First-principles data

a free-standing (110) film of 6 cation layers cut from rutile (P42/mnm) TiO2, 2×1 cell, bare, doped with 2 Sm for Ti and 1 O vacancy per 38 Å² cell, dopants in the second cation layer / r²SCAN+rVV10 (remark: this method missed its lab check) / segregation energy from the film center, negative if favorable -0.225 eV per Sm